Simulation summary

With DFT-PBE, we obtain for dirubidium trisulfide (Cmc2_1) (lattice parameters set to Cs2S3 values) a theoretical VBM–CBM gap of 1.38 eV.

Calculations on AlGaIn2S6 (R3) with PBE0@PBE yield a theoretical VBM–CBM gap of 2.21 eV.

With PBE0, we obtain for HfAl2SrO6 (R32) a theoretical VBM–CBM gap of 6.13 eV.

With HSE06@PBE, we obtain for an atomically thin sheet of SnSeS a theoretical VBM–CBM gap of 1.59 eV.